Computed values

| Crystal | Space group | Case | Functional | Remark | Result |
|---|---|---|---|---|---|
| TiB$_2$ | P6/mmm | substitutional iridium impurity at the titanium site | optB86b-vdW on r2SCAN geometries | not checked against measurements; may not be converged with the cell's size | solution energy of Ir relative to bulk Ir and bulk Ti 5.11 eV |
| Zn2SnO4 (P4122) with W on 6.25% of the Zn sites (1.5×10²¹ cm⁻³) | - | periodic array of neutral dopants, site beside 6 O, at the undoped r2SCAN lattice, site symmetry 2, no spin-orbit coupling | DFT-r2SCAN | not checked against measurements | penetration of the Fermi level into the conduction band 1.386 eV |
| amorphous In-Zn-O with In:Zn = 2:1 | - | In atom (bonded to 6 O; 2.88 Å from the defect) at interstitial H (charge +1; as a hydroxyl; nearest metals Zn at 2.4 Å, Zn at 2.6 Å, In at 2.7 Å, In at 2.9 Å and In at 2.9 Å) | DFT-r2SCAN | such values missed their lab check, which had only other elements; a learned potential made the glass | ¹¹⁵In quadrupolar coupling constant C_Q -230 MHz; electric field gradient asymmetry parameter 0.16 |
| TiSi | Pnma | vacancy-assisted aluminum migration, on Si's site, paired with a vacancy of Si, axes b < c < a | RPBE on r2SCAN geometries | not checked against measurements | E$_b$(solute–vacancy), with E$_b$ > 0 for attraction -0.02 eV |
| wurtzite GaN | P63mc | Be on Ga's site next to Fe on Ga's site, charge -1, spin 5/2, about C1 symmetry, nucleus: Ga with 4 N at 1.93 to 1.96 Å, 3.22 Å from the atom with the most spin | DD-PBE0 on HSE06 geometries | - | ⁶⁹Ga quadrupole coupling constant -3.12 MHz; net spin within the atom's Voronoi cell 0.010 electrons |
| monoclinic Ga$_2$O$_3$ | - | substitutional nitrogen impurity at the oxygen site neighboring an oxygen vacancy defect, on the O site with 4 Ga neighbours at a mean 2.01 Å and the O site with 3 Ga neighbours at a mean 1.87 Å, net spin 1 μB at charge 0 and 0 μB at charge -1, in a metastable form at charge 0 | DFT-HSE06 | one charge is never the lowest (negative U); the host also self-traps holes; such values missed their lab check | FWHM at 0 K of the luminescence from hole capture by a centre of charge -1 0.49 eV |
| amorphous InGaZnO4 with 6.9 OH per nm² | - | band of the O-H stretch of weakly hydrogen-bonded OH bonded to two Zn (one mode per cell) at the reacting site before the step O-H* + O-SiH3* → (O)2SiH2* + H2 (earlier: SiH3(NiPr2) binds at O-H and loses NiPr2 as HNiPr2), 1.2 nm² cell | r2SCAN+rVV10 | not checked against measurements; one small patch, and a learned potential made the glass | infrared intensity per cell for polarization perpendicular to the surface 19 km/mol |
| OH adsorbed on α-quartz SiO2(0001) with 9.7 F per nm² | - | coverage 0.70 per nm², intact | r2SCAN+rVV10 | - | adsorption-induced deformation energy of the surface 0.06 eV; deformation energy of the adsorbate 0.00 eV; interaction energy between the deformed adsorbate and the deformed surface -0.35 eV; non-local dispersion part of the adsorption energy -0.09 eV; change in zero-point energy upon adsorption 0.06 eV; highest harmonic vibrational frequency of the adsorbate 3675 cm^-1 |
| amorphous Al$_2$O$_3$ surface with OH at an areal density of 7.2 nm⁻² | - | C atom (in a molecule with no bond to the surface; bonded to 3 C and Ru; one of 2 alike) of intact adsorbed tricarbonyl(2,3-dimethylbutadiene)ruthenium, coverage 0.90 per nm² | HSE06 ΔSCF on r2SCAN+rVV10 geometries | not checked against measurements; one small patch, and a learned potential made the glass; the surface is metastable, as it has a lower form | core-level C 1s binding-energy shift (relative to C bonded to 3 C and Ru in gaseous Ru(dmbd)(CO)3) -0.45 eV |
| hexagonal La$_2$O$_3$ | - | substitutional fluorine impurity at the oxygen site neighboring an oxygen vacancy defect, in its lowest form at each charge | DFT-HSE06 | the spin is unsure; the supercell may bias an open shell's anisotropy; not checked against measurements | ε(-1/-2) − E$_{VBM}$ at ΔV/V = -1.5% (hydrostatic) 4.948 eV; ε(-1/-2) − E$_{VBM}$ at ΔV/V = +1.5% (hydrostatic) 4.881 eV; (-1/-2) charge transition level above the VBM at -2% biaxial strain in the (001) plane 4.992 eV; (-1/-2) charge transition level above the VBM at +2% biaxial strain in the (001) plane 4.733 eV; (-1/-2) charge transition level above the VBM at -1% strain under uniaxial stress along [100], most favorable defect orientation 4.903 eV; (-1/-2) charge transition level above the VBM at +1% strain under uniaxial stress along [100], most favorable defect orientation 4.897 eV |
| the gas-phase ligand exchange HfHCl3 + SiH4 → HfH2Cl2 + SiH3Cl | - | - | PBE0-D3(BJ)//ωB97X-D3(BJ) | not checked against measurements | ΔH of reaction at 298 K 125.3 kJ mol⁻¹ |
| perovskite BaZrO3 with 2 Nb for Zr and 1 Ba vacancy in 8 formula units | - | lowest arrangement found, stress-free, space group R-3m | r2SCAN+rVV10 | not checked against measurements | fraction of O character at the top of the valence band 0.99; Nb-projected weight of the conduction band edge 0.50; Zr-projected weight of the conduction band edge 0.39; O-projected weight of the conduction band edge 0.07 |
| w-AlN | - | substitutional gallium impurity at the aluminum site neighboring a substitutional zirconium impurity at the aluminum site, charge 0, spin 1/2, about Cs symmetry, nucleus: Al with 4 N at 1.85 to 1.90 Å, 3.25 Å from the atom with the most spin, mean of 2 alike | r2SCAN on HSE06 geometries | the isotropic part lacks core polarization | ²⁷Al isotropic hyperfine coupling constant 6.50 MHz; ²⁷Al anisotropic hyperfine constant b (A∥ = a + 2b) 0.73 MHz |
| bare m-HfO$_2$(001) surface | - | Si atom (bonded to 3 Cl and Si, and to 2 O of the surface) of intact adsorbed Si2Cl6, coverage 0.95 per nm² | PBEsol ΔSCF on r2SCAN+rVV10 geometries | not checked against measurements; the surface is metastable, as it has a lower form; at best metastable, as a reacted form is lower | chemical shift ΔE$_b$ of the silicon 2p3/2 binding energy relative to silicon bonded to 3 chlorine atoms and to silicon in Si$_2$Cl$_6$ vapour -1.50 eV |
| elementary step SiH$_3$Cl(ads) → SiH$_3$(ads) + Cl(ads) on PF$_3$-precovered (2.9 nm⁻²) δ-Ni$_2$Si(100) with Ni termination, indexed in the b < a < c setting | - | 1.05 nm² cell | harmonic transition-state theory on optB88-vdW//rev-vdW-DF2 | the same calculation in rev-vdW-DF2 missed its lab check on clean surfaces' barriers; the layer rearranges into a higher form than its reference, and a lower one may exist; the barrier may be too high, as the path starts above the reactants' lowest state | 300 °C reverse rate constant per site at unit coverages, log10(k/s⁻¹) 4.5 |
| TaN | P-62m | interstitial aluminum | RPBE on r2SCAN geometries | not checked against measurements; may not be converged with the cell's size | E$_{sol}$(Al) vs. bulk Al 7.76 eV |